Calculated properties

Within HSE06 hybrid DFT, rhombohedral Li3MoO3F3 in R3 is found to have a calculated lowest direct band-gap energy E_dir of 5.753 eV. trigonal tantalum titanium carbide TaTiC in P31m was studied in SevenNet-0 (machine-learned potential), where its average volume per atom equals 13.5 Å3/atom. Within HSE06 hybrid DFT, tetragonal Ru5GeSi4 in P4/mmm is found to have a calculated E_gap of 0.00 eV. monoclinic barium strontium calcium telluride BaSr2CaTe4 in P2/m ((100) in-plane biaxial strain of +0.5%) was studied in PET-OMAD-S+D3(BJ) (machine-learned potential), where its E(ε) − E(0) equals 0.300 meV per atom and its avg. in-plane stress (+ = tension) equals 0.271 GPa. Within optB88-vdW, rhombohedral aluminum indium sulfide AlInS2 in R-3m is found to have an enthalpy of formation of -1.00 eV/atom. Within r2SCAN meta-GGA, tetragonal Si5CGe4 in I-4m2 (at a pressure of 6 GPa) (remark: without LO-TO splitting) is found to have a top zone-centre optical mode of 581 cm^-1. Within GGA-PBEsol, Ta2MoAlN2 in P4/nmm is found to have an enthalpy of formation of -0.76 eV/atom. tetragonal In3IrAu2 intermetallic in P4/mmm was studied in r2SCAN+D3(BJ)-ATM, where its calculated E_gap equals 0.00 eV. Within LDA (VWN), Sb2Se2Te in R-3m (-3% uniaxial strain along [11-20]) is found to have a calculated lowest direct band-gap energy E_dir of 0.283 eV. Within M06-2X, rhombohedral CdAlPSe in R3m is found to have a calculated lowest direct band-gap energy E_dir of 4.646 eV. monoclinic sodium potassium bromide Na2K3Br5 in C2/m was studied in r2SCAN meta-GGA, where its εs equals 6.0. Within PET-OMat-S (machine-learned potential), cubic lanthanum platinum antimonide LaPtSb in F-43m (remark: without LO-TO splitting) is found to have a top zone-centre optical mode of 146 cm^-1. monoclinic cadmium zinc telluride CdZn2Te3 in Cc ((001) in-plane biaxial strain of +1.5%) was studied in GGA-PBEsol, where its lowest zone-center optical phonon frequency (negative if imaginary) equals 35.61 cm^-1. rhombohedral actinium rhodium hydride AcRhH6 in R-3m was studied in r2SCAN+D3(BJ)-ATM+SOC, where its enthalpy of formation equals -0.58 eV/atom. Within PET-OMAD-S (machine-learned potential), tetragonal tantalum niobium nitride Ta5NbN6 in I4/mmm is found to have a θD^el of 533.0 K. cubic Pd7Co intermetallic in Fm-3m was studied in HSE06 hybrid DFT, where its total magnetic moment per atom equals 0.61 μ_B/atom.